Relaxed structures from a DFT study of F on C's site at the C core of the Lomer edge dislocation in SiC (F-43m)

They can include metastable forms and reference structures, such as a clean host or a free molecule. Learned potentials proposed many of the starting structures, and made any amorphous part.

The defect in the dipole's cell (C279FSi280, charge +3), relaxed in r2SCAN:
560
Lattice="15.3561 -15.482 -1.5404 15.3562 15.482 1.5401 0 0 12.3218" pbc="T T T"
F 15.401 -14.77 -1.4
C 13.963 -12.661 -0.021
C 17.022 -12.69 0.015
Si 15.755 -9.374 0.004
Si 18.836 -9.426 0.002
Si 12.74 -9.311 -0.003
Si 9.729 -9.208 -0.001
C 20.431 -8.352 0
C 14.278 -8.263 -0.001
C 17.318 -8.299 0
C 8.188 -8.198 -0.001
C 11.272 -8.21 -0.001
Si 6.648 -5.162 0.001
Si 9.724 -5.16 0
Si 12.732 -5.068 0
Si 15.727 -4.984 0
Si 18.81 -4.947 0
Si 21.94 -4.895 0
Si 25.081 -4.915 0.001
C 8.184 -4.175 0
C 5.172 -4.054 0.001
C 11.194 -4.059 0
C 14.161 -3.906 0
C 17.21 -3.86 0
C 20.328 -3.795 0
C 26.711 -3.823 0.001
C 23.516 -3.711 0
Si 7.047 -1.04 0.001
Si 9.344 -1.041 0.001
Si 28.268 -0.814 0.001
Si 4.218 -0.672 0.002
Si 12.203 -0.68 0
Si 1.291 -0.632 0.018
Si 15.251 -0.584 0
Si 18.35 -0.517 0
Si 25.361 -0.476 0
Si 21.534 -0.369 0
Si 15.426 -13.641 0.225
C 15.093 -14.898 1.531
C 15.678 -10.478 1.543
C 18.776 -10.546 1.545
C 12.681 -10.379 1.533
Si 8.186 -7.183 1.54
Si 11.27 -7.184 1.539
Si 14.285 -7.187 1.54
Si 17.323 -7.182 1.541
Si 20.427 -7.202 1.541
Si 23.529 -7.222 1.542
C 6.638 -6.175 1.54
C 9.732 -6.177 1.54
C 12.775 -6.118 1.539
C 15.785 -6.08 1.54
C 18.863 -6.073 1.54
C 21.978 -6.043 1.542
Si 8.187 -3.175 1.541
Si 5.253 -3.017 1.542
Si 11.124 -3.017 1.54
Si 14.039 -2.821 1.54
Si 17.09 -2.757 1.54
Si 20.238 -2.671 1.541
Si 23.478 -2.573 1.549
C 6.769 -2.045 1.541
C 9.602 -2.049 1.541
C 12.444 -1.76 1.54
C 3.927 -1.748 1.54
C 15.463 -1.671 1.54
C 18.555 -1.613 1.54
C 21.761 -1.488 1.541
Si 6.262 1.44 1.545
Si 10.152 1.428 1.541
Si 13.332 1.594 1.541
Si 16.42 1.659 1.541
Si 19.44 1.756 1.541
Si 22.257 2.084 1.543
Si 24.843 2.075 1.546
C 8.175 2.406 1.541
C 4.791 2.658 1.542
C 11.597 2.653 1.541
C 14.765 2.755 1.541
C 17.819 2.827 1.541
C 20.706 3.045 1.54
C 26.411 3.033 1.537
C 23.558 3.313 1.538
Si 6.62 5.945 1.541
Si 9.748 5.935 1.541
Si 12.902 6.031 1.541
Si 15.985 6.079 1.541
Si 18.994 6.16 1.541
Si 22.002 6.273 1.54
C 8.181 7.103 1.54
C 11.293 7.122 1.541
C 14.415 7.175 1.541
C 17.453 7.217 1.541
C 20.459 7.275 1.54
Si 18.995 10.41 1.542
Si 12.891 10.506 1.542
Si 15.997 10.482 1.542
C 14.502 11.616 1.542
C 17.555 11.587 1.543
Si 17.161 -11.584 1.571
Si 14.089 -11.532 1.563
Si 26.742 -2.751 1.566
C 28.46 -1.679 1.574
C 25.271 -1.52 1.556
Si 3.101 1.612 1.561
Si 27.685 1.763 1.563
Si 15.334 -13.796 3.107
C 16.984 -12.715 3.082
C 13.925 -12.649 3.079
Si 15.752 -9.376 3.085
Si 18.836 -9.424 3.085
Si 12.736 -9.311 3.08
Si 9.727 -9.208 3.079
C 14.275 -8.262 3.079
C 17.316 -8.298 3.081
C 20.432 -8.349 3.082
C 8.187 -8.197 3.08
C 11.269 -8.21 3.078
Si 6.649 -5.162 3.081
Si 9.724 -5.162 3.08
Si 12.732 -5.069 3.08
Si 15.727 -4.984 3.08
Si 18.812 -4.945 3.081
Si 21.946 -4.891 3.084
Si 25.091 -4.909 3.091
C 8.185 -4.176 3.081
C 5.174 -4.055 3.081
C 11.194 -4.059 3.08
C 14.162 -3.906 3.08
C 17.211 -3.859 3.08
C 20.332 -3.793 3.081
C 26.722 -3.823 3.1
C 23.524 -3.71 3.087
Si 7.045 -1.039 3.082
Si 9.343 -1.041 3.081
Si 4.2 -0.673 3.087
Si 12.203 -0.68 3.081
Si 1.161 -0.572 3.098
Si 15.251 -0.584 3.081
Si 18.352 -0.516 3.081
Si 28.707 -0.523 3.087
Si 21.542 -0.366 3.083
Si 25.513 -0.377 3.089
C 5.904 0.381 3.081
C 10.481 0.375 3.081
C 2.814 0.524 3.084
C 13.579 0.513 3.081
C 16.667 0.574 3.081
C 19.764 0.669 3.081
C 27.333 0.673 3.077
C 22.725 1.064 3.08
C 24.361 1.061 3.082
Si 8.188 3.574 3.082
Si 4.922 3.769 3.086
Si 11.47 3.756 3.082
Si 14.61 3.846 3.081
Si 17.659 3.914 3.081
Si 20.608 4.098 3.081
Si 26.478 4.097 3.08
Si 23.544 4.285 3.08
C 6.596 4.784 3.081
C 9.775 4.776 3.081
C 12.971 4.918 3.082
C 16.068 4.991 3.082
C 19.054 5.107 3.081
C 22.016 5.266 3.079
C 25.078 5.264 3.078
Si 11.285 8.262 3.083
Si 14.404 8.279 3.082
Si 17.443 8.282 3.082
Si 20.457 8.295 3.081
C 9.727 9.431 3.084
C 12.856 9.4 3.083
C 15.939 9.401 3.082
C 18.948 9.368 3.081
Si 14.616 12.697 3.075
Si 17.696 12.661 3.083
C 16.246 13.854 3.069
C 15.079 -14.907 4.62
Si 17.138 -11.608 4.616
Si 14.076 -11.545 4.615
C 18.766 -10.553 4.619
C 15.669 -10.482 4.618
C 12.676 -10.373 4.619
Si 8.186 -7.184 4.621
Si 11.27 -7.185 4.62
Si 14.284 -7.186 4.619
Si 17.324 -7.18 4.619
Si 20.431 -7.199 4.621
Si 23.534 -7.219 4.624
C 6.638 -6.176 4.621
C 9.732 -6.178 4.621
C 12.774 -6.118 4.62
C 15.785 -6.08 4.62
C 18.865 -6.072 4.62
C 21.982 -6.041 4.622
Si 8.189 -3.175 4.622
Si 5.256 -3.017 4.623
Si 11.125 -3.017 4.621
Si 14.04 -2.821 4.621
Si 17.093 -2.757 4.621
Si 20.247 -2.668 4.621
Si 26.816 -2.68 4.626
Si 23.518 -2.548 4.623
C 6.772 -2.047 4.622
C 9.604 -2.049 4.621
C 3.934 -1.753 4.622
C 12.446 -1.76 4.621
C 15.465 -1.671 4.621
C 18.558 -1.613 4.621
C 28.534 -1.613 4.619
C 21.769 -1.484 4.621
C 25.314 -1.489 4.621
Si 6.253 1.439 4.623
Si 10.15 1.429 4.622
Si 3.073 1.609 4.628
Si 13.332 1.594 4.621
Si 16.419 1.659 4.621
Si 19.438 1.756 4.622
Si 27.648 1.761 4.626
Si 22.252 2.084 4.622
Si 24.83 2.083 4.624
C 8.178 2.406 4.621
C 4.785 2.658 4.622
C 11.597 2.653 4.621
C 14.765 2.755 4.622
C 17.817 2.827 4.622
C 20.702 3.046 4.621
C 26.389 3.044 4.62
C 23.546 3.319 4.62
Si 6.621 5.945 4.623
Si 9.749 5.936 4.622
Si 12.903 6.032 4.622
Si 15.985 6.08 4.622
Si 18.993 6.161 4.622
Si 22.001 6.273 4.62
C 8.182 7.104 4.623
C 11.295 7.122 4.623
C 14.416 7.176 4.622
C 17.453 7.218 4.622
C 20.459 7.275 4.621
Si 18.996 10.412 4.62
Si 12.902 10.515 4.626
Si 15.998 10.488 4.622
C 14.513 11.626 4.62
C 17.558 11.589 4.62
Si 15.336 -13.79 6.118
Si 15.753 -9.373 6.15
C 16.986 -12.712 6.154
C 13.925 -12.647 6.157
Si 18.838 -9.422 6.151
Si 12.736 -9.309 6.156
Si 9.726 -9.208 6.162
C 14.275 -8.261 6.16
C 17.317 -8.297 6.157
C 20.433 -8.349 6.158
C 8.186 -8.197 6.163
C 11.269 -8.209 6.163
Si 6.65 -5.162 6.162
Si 9.725 -5.162 6.161
Si 12.733 -5.069 6.161
Si 15.729 -4.984 6.16
Si 18.815 -4.944 6.16
Si 21.954 -4.885 6.161
Si 25.107 -4.891 6.161
C 8.186 -4.177 6.161
C 5.177 -4.056 6.162
C 11.195 -4.059 6.161
C 14.163 -3.906 6.161
C 17.213 -3.859 6.161
C 20.336 -3.792 6.161
C 26.745 -3.797 6.162
C 23.536 -3.7 6.161
Si 7.045 -1.039 6.161
Si 9.343 -1.041 6.161
Si 4.195 -0.672 6.162
Si 12.203 -0.68 6.161
Si 1.147 -0.579 6.164
Si 15.251 -0.584 6.161
Si 18.353 -0.516 6.161
Si 28.731 -0.518 6.161
Si 21.544 -0.366 6.161
Si 25.527 -0.371 6.161
C 5.903 0.38 6.161
C 10.481 0.375 6.161
C 2.808 0.521 6.162
C 13.579 0.513 6.161
C 16.667 0.574 6.161
C 19.764 0.669 6.161
C 27.334 0.672 6.16
C 22.725 1.065 6.161
C 24.361 1.063 6.161
Si 8.187 3.574 6.161
Si 4.917 3.768 6.16
Si 11.47 3.756 6.162
Si 14.61 3.846 6.162
Si 17.658 3.915 6.162
Si 20.607 4.099 6.162
Si 26.474 4.103 6.16
Si 23.54 4.287 6.161
C 6.594 4.783 6.161
C 9.776 4.776 6.162
C 12.971 4.918 6.162
C 16.067 4.991 6.162
C 19.053 5.108 6.162
C 22.012 5.268 6.162
C 25.073 5.267 6.161
Si 11.291 8.266 6.163
Si 14.406 8.282 6.163
Si 17.444 8.284 6.162
Si 20.457 8.296 6.161
C 9.733 9.433 6.167
C 12.862 9.403 6.164
C 15.941 9.403 6.163
C 18.949 9.37 6.161
Si 14.64 12.721 6.164
Si 17.7 12.664 6.166
C 16.273 13.821 6.161
C 15.092 -14.897 7.712
Si 17.168 -11.573 7.657
Si 14.087 -11.52 7.664
C 15.68 -10.475 7.693
C 18.78 -10.543 7.693
C 12.678 -10.375 7.706
Si 8.186 -7.183 7.703
Si 11.271 -7.184 7.702
Si 14.285 -7.187 7.7
Si 17.325 -7.181 7.698
Si 20.43 -7.201 7.699
Si 23.533 -7.22 7.698
C 6.638 -6.175 7.703
C 9.733 -6.177 7.702
C 12.776 -6.118 7.701
C 15.786 -6.08 7.7
C 18.865 -6.073 7.7
C 21.982 -6.042 7.699
Si 8.189 -3.175 7.701
Si 5.256 -3.016 7.701
Si 11.125 -3.017 7.701
Si 14.04 -2.821 7.701
Si 17.093 -2.757 7.701
Si 20.247 -2.668 7.701
Si 26.814 -2.681 7.697
Si 23.517 -2.548 7.699
C 6.772 -2.046 7.701
C 9.604 -2.049 7.701
C 3.934 -1.752 7.702
C 12.446 -1.76 7.701
C 15.465 -1.671 7.701
C 18.558 -1.613 7.701
C 28.533 -1.612 7.705
C 21.769 -1.485 7.701
C 25.314 -1.489 7.701
Si 6.253 1.439 7.699
Si 10.15 1.429 7.701
Si 3.075 1.61 7.692
Si 13.332 1.594 7.701
Si 16.419 1.659 7.701
Si 19.438 1.756 7.701
Si 27.647 1.761 7.693
Si 22.252 2.084 7.701
Si 24.83 2.083 7.698
C 8.178 2.406 7.701
C 4.786 2.658 7.7
C 11.597 2.653 7.702
C 14.765 2.755 7.702
C 17.817 2.827 7.702
C 20.702 3.046 7.702
C 26.39 3.045 7.701
C 23.546 3.319 7.702
Si 6.621 5.945 7.7
Si 9.75 5.936 7.702
Si 12.904 6.033 7.702
Si 15.985 6.081 7.702
Si 18.993 6.162 7.703
Si 22 6.275 7.703
C 8.182 7.102 7.701
C 11.297 7.123 7.702
C 14.417 7.176 7.703
C 17.453 7.22 7.703
C 20.458 7.277 7.703
Si 18.998 10.412 7.703
Si 12.909 10.526 7.703
Si 16.002 10.491 7.704
C 14.518 11.627 7.704
C 17.566 11.583 7.705
Si 15.432 -13.577 8.931
C 17.03 -12.681 9.218
Si 15.756 -9.373 9.236
Si 18.837 -9.425 9.238
Si 12.74 -9.31 9.245
Si 9.729 -9.208 9.243
C 20.432 -8.351 9.24
C 14.278 -8.262 9.24
C 17.318 -8.298 9.239
C 8.188 -8.198 9.243
C 11.272 -8.21 9.243
Si 6.648 -5.161 9.243
Si 9.724 -5.16 9.242
Si 12.733 -5.068 9.241
Si 15.728 -4.984 9.241
Si 18.812 -4.946 9.24
Si 21.945 -4.892 9.238
Si 25.09 -4.91 9.232
C 8.184 -4.176 9.242
C 5.173 -4.054 9.243
C 11.194 -4.059 9.242
C 14.162 -3.906 9.241
C 17.212 -3.86 9.241
C 20.332 -3.794 9.24
C 26.721 -3.824 9.223
C 23.523 -3.71 9.235
Si 7.045 -1.039 9.241
Si 9.343 -1.041 9.241
Si 4.2 -0.673 9.237
Si 12.203 -0.68 9.241
Si 1.163 -0.567 9.233
Si 15.251 -0.584 9.241
Si 18.352 -0.516 9.241
Si 28.7 -0.526 9.236
Si 21.541 -0.366 9.239
Si 25.51 -0.378 9.233
C 5.904 0.382 9.242
C 10.481 0.375 9.242
C 2.814 0.526 9.239
C 13.579 0.513 9.242
C 16.667 0.574 9.242
C 19.764 0.669 9.242
C 27.331 0.674 9.243
C 22.725 1.064 9.242
C 24.36 1.061 9.24
Si 8.188 3.574 9.24
Si 4.924 3.768 9.235
Si 11.47 3.756 9.242
Si 14.611 3.846 9.242
Si 17.659 3.915 9.242
Si 20.608 4.099 9.242
Si 26.476 4.097 9.241
Si 23.544 4.285 9.243
C 6.596 4.783 9.241
C 9.776 4.776 9.242
C 12.971 4.918 9.242
C 16.068 4.991 9.242
C 19.054 5.107 9.242
C 22.015 5.266 9.244
C 25.078 5.265 9.244
Si 11.29 8.266 9.241
Si 14.406 8.282 9.243
Si 17.444 8.285 9.244
Si 20.456 8.297 9.245
C 9.732 9.433 9.237
C 12.862 9.403 9.241
C 15.941 9.404 9.245
C 18.947 9.372 9.247
Si 14.64 12.722 9.244
Si 17.699 12.666 9.243
C 13.959 -12.656 9.259
C 16.272 13.824 9.251
C 28.456 -1.679 10.749
Si 17.151 -11.584 10.783
Si 14.107 -11.531 10.783
C 18.771 -10.553 10.78
C 15.682 -10.476 10.78
C 12.691 -10.382 10.781
Si 8.186 -7.183 10.782
Si 11.271 -7.183 10.782
Si 14.286 -7.187 10.781
Si 17.324 -7.182 10.781
Si 20.428 -7.202 10.781
Si 23.529 -7.222 10.78
C 6.638 -6.175 10.783
C 9.732 -6.177 10.782
C 12.776 -6.118 10.781
C 15.786 -6.081 10.781
C 18.863 -6.074 10.781
C 21.978 -6.044 10.78
Si 8.186 -3.174 10.782
Si 5.252 -3.016 10.783
Si 11.124 -3.017 10.782
Si 14.039 -2.821 10.781
Si 17.09 -2.758 10.781
Si 26.74 -2.752 10.757
Si 20.238 -2.671 10.781
Si 23.478 -2.573 10.773
C 6.768 -2.044 10.782
C 9.601 -2.049 10.782
C 12.444 -1.76 10.782
C 3.926 -1.746 10.785
C 15.463 -1.671 10.782
C 18.555 -1.613 10.781
C 21.76 -1.489 10.781
C 25.269 -1.521 10.766
Si 6.262 1.44 10.779
Si 10.152 1.428 10.782
Si 3.102 1.61 10.762
Si 13.332 1.594 10.782
Si 16.42 1.659 10.782
Si 19.44 1.756 10.781
Si 27.683 1.761 10.757
Si 22.257 2.084 10.779
Si 24.843 2.075 10.776
C 8.175 2.406 10.782
C 4.79 2.658 10.781
C 11.597 2.653 10.782
C 14.766 2.755 10.782
C 17.819 2.827 10.782
C 20.706 3.045 10.782
C 26.411 3.033 10.784
C 23.558 3.313 10.784
Si 6.621 5.945 10.78
Si 9.749 5.936 10.781
Si 12.903 6.032 10.782
Si 15.985 6.08 10.783
Si 18.994 6.16 10.783
Si 22.002 6.274 10.783
C 8.182 7.103 10.78
C 11.295 7.122 10.781
C 14.416 7.175 10.783
C 17.453 7.218 10.783
C 20.459 7.275 10.783
Si 18.994 10.416 10.788
Si 12.901 10.516 10.78
Si 15.997 10.49 10.785
C 14.512 11.628 10.787
C 17.554 11.596 10.792
C 5.905 0.384 12.323
C 10.481 0.375 12.322
C 2.815 0.535 12.323
C 13.579 0.513 12.322
C 16.667 0.574 12.322
C 19.763 0.668 12.322
C 27.465 0.736 12.321
C 22.718 1.064 12.322
C 24.362 1.057 12.322
Si 8.187 3.574 12.322
Si 4.922 3.768 12.322
Si 11.47 3.755 12.322
Si 14.611 3.846 12.323
Si 17.66 3.914 12.323
Si 20.61 4.098 12.322
Si 26.487 4.097 12.322
Si 23.548 4.285 12.322
C 6.594 4.783 12.322
C 9.774 4.776 12.322
C 12.971 4.918 12.323
C 16.068 4.99 12.323
C 19.056 5.106 12.323
C 22.018 5.265 12.322
C 25.084 5.262 12.322
Si 11.285 8.262 12.321
Si 14.404 8.279 12.323
Si 17.443 8.282 12.323
Si 20.457 8.296 12.323
C 9.726 9.431 12.319
C 12.856 9.4 12.322
C 15.938 9.401 12.324
C 18.947 9.369 12.324
Si 14.612 12.7 12.334
Si 17.691 12.67 12.331
C 16.235 13.874 12.352
